MACE-MPA-0 (machine-learned potential) gives Be2Zn2STe3 (space group Cm, No. 8) (+1% biaxial strain parallel to (001)) an energy difference ΔE with respect to the unstrained lattice of 1.344 meV atom⁻¹ and an average in-plane normal stress (+ tensile, − compressive) of 0.907 GPa.

PET-OMat-S (machine-learned potential) gives NiCu5 (space group P4/mmm) (+0.5% uniaxial strain along [100]) an energy difference ΔE with respect to the unstrained lattice of 0.134 meV atom⁻¹ and a uniaxial stress (tension positive) of 0.706 GPa.

SevenNet-l3i5+D3(BJ) (machine-learned potential) predicts that Ga2SiO5 (space group Pnnm, No. 58) (under biaxial strain of +1% in the (010) plane, other dimensions fixed) has an energy difference ΔE with respect to the unstrained lattice of 2.238 meV atom⁻¹ and an average in-plane normal stress (+ tensile, − compressive) of 2.947 GPa.

PBEsol predicts that orthorhombic calcium chloride (space group Pnnm, No. 58) (-1% biaxial strain parallel to (100)) has an energy difference ΔE with respect to the unstrained lattice of 1.030 meV atom⁻¹ and an average in-plane normal stress (+ tensile, − compressive) of -0.356 GPa.

vdW-DF-cx predicts that chalcopyrite MgSiN2 (space group I-42d) (+1.6% uniaxial strain along [001]) (remark: doubtful: it includes the strain energy of another functional's geometry) has an energy difference ΔE with respect to the unstrained lattice of 1.615 meV atom⁻¹.

CHGNet 0.3.0 (machine-learned potential) predicts that CaCu5-type LaCo5 (-1% biaxial strain parallel to (0001)) has an energy difference ΔE with respect to the unstrained lattice of 1.519 meV atom⁻¹ and an average in-plane normal stress (+ tensile, − compressive) of -1.636 GPa.

PBEsol predicts that In2Ga3As5 (space group R3m, No. 160) (under biaxial strain of +3% in the (0001) plane, other dimensions fixed) has an energy difference ΔE with respect to the unstrained lattice of 18.85 meV atom⁻¹ and an average in-plane normal stress (+ tensile, − compressive) of 3.869 GPa.

PET-OMat-S (machine-learned potential) predicts that Ti2CN (space group P3m1) (-2.4% uniaxial strain along [0001]) has an energy difference ΔE with respect to the unstrained lattice of 7.404 meV atom⁻¹ and a uniaxial stress (tension positive) of -9.900 GPa.